Computed values

We ran rVV10 on sulfur-site tin in 1T-VS2 (1 in every 18 substituted) and found that its energy of substitution is 0.79 eV.